Simulation summary

Pb₃GeTe₄ in P4/mmm; r²SCAN; V/N 33 A^3/atom